DFT results

Crystal	Space group	System	measured	Theory	Result
trigonal Y3AsS2	P-3m1	-	-	r2SCAN+rVV10	energy of formation -2.22 eV per atom
monoclinic americium iodide (AmI2)	P21/c	(001)-oriented surface, film thickness 11.4 Å	-	DFT (r2SCAN)	ionization potential 3.49 eV
tetragonal strontium vanadium nickel arsenide (SrVNiAs2)	I-4m2	Zn_Ni, 1/5 substitution	-	DFT (r2SCAN)	density of states within about 0.4 eV of the Fermi level 0.367 states/eV per atom; spin polarisation near the Fermi level 67.85 %; net spin moment of the cell 7.003 μB; largest spin moment on one atom 1.736 μB
Pd3Ag4	Immm	-	-	DFT (LDA)	density of states within about 0.2 eV of the Fermi level 0.374 states/eV per atom
tetragonal intermetallic CaNi2Cu4	I4/mmm	(101)-oriented surface, film thickness 11.3 Å	-	N12	work function 4.16 eV
rhombohedral scandium thallium indium bromide (ScTl2InBr6)	R3	-	-	HISS	calculated widest gap near the Fermi level 3.826 eV; calculated gap between filled and empty levels 3.826 eV
Cu2CdSiS4	Pmn21	Sb substituting for Si, 1 in 4	-	DFT (r2SCAN)	lattice constant a 7.662 Å; lattice constant b 6.529 Å; lattice constant c 6.322 Å; mean distance from the doped site to its 4 nearest neighbours 2.516 Å; change in volume per atom 3.410 %
tetragonal magnesium zinc oxide (MgZnO2)	P-4m2	(100)-oriented surface, film thickness 11.3 Å	-	r2SCAN+D3(BJ)-ATM	electron affinity 3.38 eV
monoclinic tantalum antimonide (Ta5Sb)	P2/m	-	-	DFT-PBEsol	volume 18.1 Å³ per atom
Hf4VN4	I4/m	-	-	DFT-PBEsol	energy of formation -1.60 eV per atom
tetragonal Sc5GeS4	I4/m	(110)-oriented surface, film thickness 11.7 Å	-	DFT (r2SCAN)	density of states within about 0.2 eV of the Fermi level 0.499 states/eV per atom
TaVMo	P4/nmm	(100) surface, 6.2 Å film	-	DFT (r2SCAN)	work function 3.84 eV
ilmenite-type ZnTiO3	R-3	Cd substituting for Zn, 12.5% Cd	undoped ZnTiO3 (R-3): band gap 3.1 eV	DFT-PBEsol	calculated widest gap near the Fermi level 3.071 eV; calculated gap between filled and empty levels 3.071 eV
orthorhombic intermetallic LaZrCo10	Pmmm	-	-	DFT (r2SCAN)	density of states within about 0.4 eV of the Fermi level 0.956 states/eV per atom; spin polarisation near the Fermi level -65.97 %; largest spin moment on one atom 1.702 μB
tetragonal intermetallic LaSc5Al4	P4/mmm	Sr_La, 1/4 substitution	-	DFT-PBEsol	substitution energy 0.93 eV
tetragonal strontium gold phosphide (SrAu2P)	I-4m2	(100)-oriented surface, film thickness 6.5 Å	-	DFT (r2SCAN)	density of states within about 0.2 eV of the Fermi level 0.487 states/eV per atom